First-principles data

BEEF-vdW predicts that Ca4O3 (space group No. 215) has a formation energy of -2.42 eV per atom.